Calculated properties

Compound; Space group; Functional; Remark; E_form [eV/atom]
beryllium diphosphide (BeP2); P41212; MS2; doubtful: it includes the strain energy of another functional's geometry; -0.42